HSE06-D3(BJ)//r2SCAN+rVV10 run on α-cristobalite SiO2(101) surface with a single-silanol density of 4.9 nm⁻², reaction O-H* + Hf(OMe)4 → O-Hf(OMe)3* + MeOH (first ligand exchange), 1.63 nm² slab cell (remark: r2SCAN+rVV10 missed its lab check on barriers) finished: activation energy with respect to the adsorbed reactant = 0.01 eV, relative energy of the transition state (zero = separated reactants) = -1.38 eV, E_b,rev referenced to the adsorbed products = 0.59 eV, overall reaction barrier, maximum energy rise from any state to a subsequent state, including product desorption = 0.78 eV
r2SCAN+rVV10 run on Si(100)-(2×1) passivated with one H per dimer atom (two per dimer), etch step H(g) → H (on its neighbour Si), with none of the surface's bonds parted (the first reaction of H• near the Si-Si back bond of (*Si)2SiH2; once the site has reacted with 1 H2), lateral cell area of 1.18 nm² (remark: this method missed its lab check on barriers; another bond may react more easily; no saddle was found; semilocal DFT tends to lower or remove radicals' barriers) finished: reaction barrier with respect to the path's starting point = 0.00 eV